DFT results

r2SCAN gives Zn2SSe (P-4m2) an energy relative to the P3m1 phase of -3.18 meV per atom.

PBE+D3(BJ) predicts that CSi (P-6m2) (remark: doubtful: it includes the strain energy of another functional's geometry) has an energy relative to the P3m1 phase of 1252 meV per atom.

PET-OMat-S (machine-learned potential) gives zinc blende SZn (F-43m) an energy relative to the P3m1 phase of -0.40 meV per atom.

revPBE predicts that CuAu-ordered InGaSb2 (P-4m2) has an energy relative to the P3m1 phase of -15.80 meV per atom.

PBEsol predicts that MgZn2O3 (P-3m1) has an energy relative to the P3m1 phase of 34.38 meV per atom.

MACE-MPA-0 (machine-learned potential) predicts that AsBiGa2 (R3m) has an energy relative to the P3m1 phase of -6.70 meV per atom.

SevenNet-0 (machine-learned potential) predicts that wurtzite CGe (P63mc) (started as wurtzite) has an energy relative to the P3m1 phase of 6.45 meV per atom.

TPSS gives B2 AlTi (remark: doubtful: it includes the strain energy of another functional's geometry) an energy relative to the P3m1 phase of -183.8 meV per atom.